Calculated properties

[HSE06] Hg3 Mg1 S2 Se2 (R3m), +1% biaxial strain in the (0001) plane: calculated lowest direct band-gap energy E_dir = 0.488 eV
[PBE0] Li7 Nb1 O6 (R3): calculated lowest direct band-gap energy E_dir = 6.405 eV